DFT results

Compound, Space group, Case, Theory, Remark, Result
B3 aluminum arsenide, -, "(110) facet, 8.1 Å thick", DFT-PBE, -, average nearest-neighbour interatomic distance 2.458 Å; extent of the slab's atomic coordinates along the surface normal 6.570 Å; shortest interatomic distance 2.448 Å
tetragonal germanium dioxide, -, "(001) facet, 5.8 Å thick", DFT-PBEsol, -, electron affinity 5.60 eV
manganese diboride, P6/mmm, "(11-20) facet, 7.5 Å thick", SevenNet-0 (machine-learned potential), not the ground state, γ_surf 1.92 J m-2
Hf2MgN3I, P4/mmm, -, DFT-PBEsol, -, density of states N(E) averaged over approximately EF ± 0.2 eV 0.225 states/eV per atom
intermetallic SrMg2Bi2, P-3m1, "(11-20) facet, 7.3 Å thick", HSE06@PBE, -, electron affinity 3.44 eV
scheelite-type thorium germanate, -, "(001) facet, 5.7 Å thick", r²SCAN+D3(BJ)-ATM, -, electron affinity 2.47 eV
cesium lutetium sulfide CsLuS2, R-3m, "(11-20) facet, 4.0 Å thick", DFT-PBEsol, -, IP 4.77 eV
copper manganese oxide CuMnO2, P-1, "Li_Cu center, site fraction 1/8", LDA+U, -, total spin moment ms of the cell 0.001 μB; maximum local spin moment 3.748 μB
AlInPAs, R3m, "Zn_In center, -1.5% biaxial strain in the (0001) plane (indexed on the ordered cell), 1 in 7", DFT-PBEsol, -, unit-cell parameter a 4.014 Å; c-axis lattice parameter 20.16 Å; avg. dopant–NN distance (4 neighbors) 2.391 Å; per-atom volume change ΔV/V0 -0.481 %
delafossite CoPtO2, -, -, DFT-PBEsol, -, ΔHf -0.94 eV/atom
Cu2ZnSnSe4, I-42m, "neutral Cu vacancy, 32-atom cell, from the pure elements", DFT-PBE, -, ΔEf 0.47 eV
Al2PCl2Br, P2/m, "Ti substituting for Al (next to 2 Br, 1 Cl and 1 P), 1 in 8", r²SCAN+D3(BJ), -, total spin moment ms of the cell 1 μB; maximum local spin moment 0.751 μB
LiAgF2, P63/mmc, "(11-20) surface, 4.4 Å film", PBE+D4, -, theoretical smallest direct gap 2.077 eV
Sn3Ge3N8, R3, "neutral O interstitial, 28-atom cell", DFT-PBEsol, -, largest host-atom relaxation distance 0.577 Å
AlIn3P2As2, P1, -, DFT (r2SCAN), -, mean bond length at the Al site for 4-fold coordination 2.437 Å
MoPt2-type Pt2V, -, "(010) facet, 3.8 Å thick", DFT-PBE, -, density of states N(E) averaged over approximately EF ± 0.2 eV 1.946 states/eV per atom
SnCs2GeBr3Cl3, Pmmm, -, PBE+D3, -, ΔHf -1.51 eV/atom
zirconium titanium nitride ZrTiN2, C2/m, "(010) facet, 14.0 Å thick", DFT-PBEsol, -, γ_surf 2.73 J m-2
niobium molybdenum nitride NbMoN2, P3m1, -, PET-MAD-S 1.6 (machine-learned potential), -, elastic modulus C44 214.1 GPa
calcium magnesium carbide CaMgC4, Cm, "(010) facet, 5.5 Å thick", PET-OMAD-S (machine-learned potential), -, γ_surf 0.60 J m-2
Mn2CoAu, P4/mmm, -, SevenNet-0 (machine-learned potential), not the ground state; doubtful: it relaxed to a cell whose proportions differ from the given one's by over 8%, bulk modulus B0 172 GPa
Ir4SiGe3, R3, "neutral Ir-on-Ge antisite, 32-atom cell, from the pure elements", DFT-PBEsol, doubtful: the cell isn't fully relaxed, ΔEf 1.59 eV
Al2InN2P, P3m1, "(11-20) facet, 5.2 Å thick", DFT (r2SCAN), -, average nearest-neighbour interatomic distance 1.962 Å; extent of the slab's atomic coordinates along the surface normal 4.344 Å; shortest interatomic distance 1.805 Å
strontium indium arsenide SrInAs, P3m1, "Na_Sr center, x_Na = 16.7%", DFT (LDA), doubtful, total spin moment ms of the cell 0.218 μB; maximum local spin moment 0.014 μB